Simulation summary

Within vdW-DF2, trigonal GaLiSbH in P3m1 (remark: doubtful) is found to have an electron effective mass of 0.26 electron masses.
Within optB86b-vdW, Mg2Al2S3Te2 in P-3m1 is found to have an electron effective mass of 0.34 electron masses.